Calculated properties

| formula | space group | theory | magnetic moment [μB per atom] |
|---|---|---|---|
| B1 Co1 La1 N1 | P4/nmm, #129 | r2SCAN+rVV10 | 0.00 |
| B1 Be4 | P4/mcc, #124 | r2SCAN+rVV10 | 0.00 |
| H3 I3 O1 Pb1 | R3, #146 | DFT-r2SCAN | 0.00 |
| PdSiS3 | Pmma | HSE06+D3 | 0.00 |